{"formula": "H_i near the a-Al2O3/1L-MoS2 interface", "case": "0.4 Å into the monolayer MoS2 from interface 2, bonded to 1 S at charge +1, bonded to 1 S at charge -1", "xc": "r2SCAN+rVV10", "remark": "one site in one model; shallow levels aren't counted", "lowest-energy charge state when the Fermi level lies at the monolayer MoS2 valence-band edge [e]": 1, "most stable charge state for EF at the CBM of single-layer MoS2 [e]": -1}
{"formula": "O DB with two Hf back bonds near the amorphous HfO2/monolayer MoS2 interface", "case": "z = 1.4 Å into amorphous HfO2, with z = 0 at interface 2", "xc": "r2SCAN+rVV10", "remark": "one site in one model; shallow levels aren't counted", "lowest-energy charge state when the Fermi level lies at the monolayer MoS2 valence-band edge [e]": 0.00, "most stable charge state for EF at the CBM of single-layer MoS2 [e]": -1}